{"formula": "SiC (silicon carbide)", "sg": "I4̄m2", "case": "neutral Si antisite on the C site, (001) biaxial strain ε = -1.2%, 32-atom cell, Si-rich limit", "xc": "PBE", "formation energy [eV]": 3.99}